DFT results

Formula; Space group; Theory; Result
La6AsP3Se2; C2/m; r2SCAN+rVV10; "unscreened plasma energy of the conduction electrons 3.63 eV; minimum Drude plasma frequency over polarization directions 3.54 eV; lowest volume plasmon energy E_p 1.22 eV; transparency window width above the plasmon energy 0.42 eV; opaque-surface solar absorptance α_sol 65 %; light transmittance τ_v of a 10 nm layer 57 %"
Ac3NpN4; Pmn21; r2SCAN meta-GGA; "mean Bader effective charge Q_B of Ac 1.91 e; mean Bader effective charge Q_B of Np 1.72 e; mean Bader effective charge Q_B of N -1.87 e"
monoclinic ReBa₂F₈; C2/m, No. 12; r2SCAN meta-GGA; "nearest-neighbour Re–F distance 1.94 Å; nearest-neighbour Ba–F distance 2.56 Å"
orthorhombic MgScY; Cmcm, No. 63; r2SCAN meta-GGA; "average QTAIM atomic volume of Y 26.4 Å³; average QTAIM atomic volume of Sc 24.7 Å³; average QTAIM atomic volume of Mg 29.1 Å³"
cubic Cu₃B₇O₁₃Cl; F4̄3c, No. 219; r2SCAN+U; "electron occupation of the 3d subshell per copper atom 9.2; band center ε_3d − E_VBM of occupied Cu states -3.65 eV; electron occupation of the 2p subshell per boron atom 1.0; band center ε_2p − E_VBM of occupied B states -6.27 eV; electron occupation of the 2p subshell per oxygen atom 4.9; band center ε_2p − E_VBM of occupied O states -4.15 eV"
monoclinic Ta₂FeSr₃O₉; C2/m, No. 12; r2SCAN+U; "average QTAIM atomic volume of Sr 16.5 Å³; average QTAIM atomic volume of Fe 8.7 Å³; average QTAIM atomic volume of Ta 8.8 Å³; average QTAIM atomic volume of O 13.4 Å³"
tetragonal Pt₆MnHf; P4/mmm, No. 123; r2SCAN meta-GGA; calculated E_gap with SO coupling 0.00 eV
MnGeF6; R-3; r2SCAN+U; calculated energy band gap 4.07 eV
NbVO4; C2; r2SCAN+U; local magnetic moment on V 1.54 Bohr magnetons
tetragonal NaIF₄; I4/mcm, No. 140; r2SCAN meta-GGA; "electron eff. mass (ab plane) 1.4 mₑ; effective mass of electrons along the crystallographic c axis 1.1 mₑ"
Mg2Co3Zn; R-3m; r2SCAN meta-GGA; "Re(ε) at 633 nm -6.3; imaginary dielectric function ε_2(633 nm) 18"
monoclinic CuAg₃Na₃Cl₈; C2/m, No. 12; r2SCAN+U; "energy above the hull (EAH) 21 meV/atom; crystallographic density D_x 3.61 g/cm3"
rhombohedral Ag₂Mg₁₅La₂; R3̄m, No. 166; r2SCAN meta-GGA; "EFG V_zz (La) -1.08 ×10²¹ V/m²; lanthanum electric field gradient (EFG) asymmetry parameter 0.00; magnitude of the La quadrupole coupling constant 5.37 MHz; highest zero-field quadrupole resonance frequency of the La nuclei 1.15 MHz; EFG V_zz (Ag) 0.15 ×10²¹ V/m²; silver electric field gradient (EFG) asymmetry parameter 0.00"
rhombohedral silver gallate; R3m, No. 160; r2SCAN meta-GGA; "energy above the hull (EAH) 81 meV/atom; cohesive energy 4.19 eV/atom; crystallographic density D_x 7.50 g/cm3"
hexagonal ZnAuCuMg₃Y₃; P6̄, No. 174; r2SCAN meta-GGA; "EFG V_zz (Cu) 0.66 ×10²¹ V/m²; copper electric field gradient (EFG) asymmetry parameter 0.00; magnitude of the Cu quadrupole coupling constant 3.49 MHz; highest zero-field quadrupole resonance frequency of the Cu nuclei 1.74 MHz; EFG V_zz (Zn) 1.13 ×10²¹ V/m²; zinc electric field gradient (EFG) asymmetry parameter 0.00"
orthorhombic PbZnKRb; Amm2, No. 38; r2SCAN + spin-orbit coupling; r2SCAN band gap with spin-orbit coupling 0.48 eV
orthorhombic Al₅Ni₃La₂; Ibam, No. 72; r2SCAN meta-GGA; "La 5d partial density of states at the Fermi level per eV per La atom 0.46; La 4f partial density of states at the Fermi level per eV per La atom 0.059; Ni 3d partial density of states at the Fermi level per eV per Ni atom 0.37; Al 3p partial density of states at the Fermi level per eV per Al atom 0.26"
tetragonal Au₂Mg₄Ca; P4₂/mnm, No. 136; r2SCAN meta-GGA; "average QTAIM atomic volume of Ca 15.8 Å³; average QTAIM atomic volume of Mg 9.0 Å³; average QTAIM atomic volume of Au 50.8 Å³"
tetragonal AgCs₂F₆; I4/mmm, No. 139; r2SCAN meta-GGA; V/N 20.6 Å³/atom
NaSr3UO6; R-3c; r2SCAN+U; magnetization M 0.09 μB per atom
monoclinic Rh₂Ge₃; C2/m, No. 12; r2SCAN meta-GGA; "plasma energy ħω_p 3.73 eV; Fermi-surface rms average of v_F 5.02 ×10⁵ m/s; product of electrical resistivity ρ and carrier mean free path λ 18.9 ×10⁻¹⁶ Ω m²; lowest free-carrier plasma energy 2.88 eV; largest principal plasma frequency 4.18 eV; best-axis ρλ 14.5 ×10⁻¹⁶ Ω m²"
monoclinic AlAu₃Ag; P2₁/c, No. 14; r2SCAN meta-GGA; electronic density of states at the Fermi level N(E_F) 0.28 per eV per atom
tetragonal Hg₃Rb₄Cl₁₀; I4/mmm, No. 139; HSE06 hybrid DFT; calculated energy band gap 1.07 eV
monoclinic bismuth thioiodide; P2₁/m, No. 11; r2SCAN+rVV10 shifted to the HSE06 gap; "refractive index n for 589 nm light polarised at 21° to the c axis 2.94; refractive index at 589 nm in a direction 17° from the a axis 3.23; b-axis refractive index at 589 nm 3.36"
rhombohedral InY₉Si₃S₂₁; R3, No. 146; r2SCAN meta-GGA; "electron DOS effective mass 1.4 mₑ; effective conduction band density of states (300 K) 4.1e+19 cm^-3; splitting between the lowest and second-lowest conduction bands 0.14 eV; hole mass 8.0 mₑ; hole density-of-states effective mass 6.3 mₑ; valence band effective density of states N_v at room temperature 3.9e+20 cm^-3"
monoclinic GaTl₂F₈; C2/m, No. 12; r2SCAN meta-GGA; "mean Bader effective charge Q_B of Tl 1.76 e; mean Bader effective charge Q_B of Ga 2.20 e; mean Bader effective charge Q_B of F -0.72 e"
SrLa2In2; P4/mbm; r2SCAN meta-GGA; "average QTAIM atomic volume of Sr 27.0 Å³; average QTAIM atomic volume of La 30.9 Å³; average QTAIM atomic volume of In 43.8 Å³"
rhombohedral AcNa₃S₃; R3̄, No. 148; r2SCAN+rVV10; V/N 26.8 Å³/atom
rhombohedral Zn₁₅Ag₂Zr₂; R3̄m, No. 166; r2SCAN meta-GGA; "Re(ε) at 633 nm 1.1; imaginary dielectric function ε_2(633 nm) 18"
monoclinic ThAlCsS₄; P2₁/m, No. 11; r2SCAN+rVV10; "mean Bader effective charge Q_B of Cs 0.84 e; mean Bader effective charge Q_B of Al 2.34 e; mean Bader effective charge Q_B of Th 2.40 e; mean Bader effective charge Q_B of S -1.40 e"
K2LiGaSb2; Ibam; r2SCAN+rVV10; "magnitude of the Li quadrupole coupling constant 0.070 MHz; highest zero-field quadrupole resonance frequency of the Li nuclei 0.039 MHz; EFG V_zz (Ga) 1.31 ×10²¹ V/m²; gallium electric field gradient (EFG) asymmetry parameter 0.32; magnitude of the Ga quadrupole coupling constant 5.41 MHz; highest zero-field quadrupole resonance frequency of the Ga nuclei 2.75 MHz"
monoclinic TaMnO₄; C2/m, No. 12; r2SCAN+U; "EFG V_zz (Mn) 3.96 ×10²¹ V/m²; manganese electric field gradient (EFG) asymmetry parameter 0.60; magnitude of the Mn quadrupole coupling constant 31.6 MHz; highest zero-field quadrupole resonance frequency of the Mn nuclei 8.94 MHz; EFG V_zz (Ta) 15.6 ×10²¹ V/m²; tantalum electric field gradient (EFG) asymmetry parameter 0.76"